Task: estimate the ωB97X-D3(BJ) result for the gas-phase oxidative addition Rh(EtCp)(CO) + HCl → RhH(EtCp)Cl(CO).
Answer: Hirshfeld partial charge on the Rh atom of the first reactant 0.21 e, second reactant's reacting Cl–H bond length 1.28 Å, Mayer bond order of the reacting Cl-H bond in the second reactant 0.99 and Hirshfeld partial charge on the Cl atom of the second reactant -0.13 e

Task: estimate the ωB97X-D3(BJ) result for the gas-phase oxidative addition Rh(acac)(CO) + N2H4 → Rh(acac)(NH2)2(CO) (acac: acetylacetonate).
Answer: Hirshfeld partial charge on the Rh atom of the first reactant 0.26 e, length of the reacting N–N bond in the second reactant 1.42 Å, order of the reacting nitrogen-nitrogen bond in the second reactant from Mayer analysis 1.08 and partial atomic charge (Hirshfeld) on the reacting nitrogen of the second reactant -0.23 e

Task: estimate the ωB97X-D3(BJ) result for the gas-phase oxidative addition Rh(C2H4)2(acac) + NH3 → RhH(C2H4)2(acac)(NH2) (acac: acetylacetonate).
Answer: Hirshfeld partial charge on the Rh atom of the first reactant 0.36 e, second reactant's reacting N–H bond length 1.01 Å, Mayer bond order of the reacting N-H bond in the second reactant 1.00 and Hirshfeld partial charge on the N atom of the second reactant -0.33 e

Task: estimate the ωB97X-D3(BJ) result for the formation of RhH(CH3)Cl(CO) from RhCl(CO) and CH4 by gas-phase oxidative addition.
Answer: Hirshfeld partial charge on the Rh atom of the first reactant 0.40 e, second reactant's reacting C–H bond length 1.10 Å, Mayer bond order of the reacting C-H bond in the second reactant 1.00 and Hirshfeld partial charge on the C atom of the second reactant -0.17 e